- Y2Cl2I3Br (P1): r²SCAN+D3(BJ) formation energy per atom -2.24 eV/atom
- silver zinc aluminum sulfide AgZn$_{2}$AlS$_{4}$ (I$\bar{4}$2m): vdW-DF-cx (remark: doubtful: it includes the strain energy of another functional's geometry) formation energy per atom -0.86 eV/atom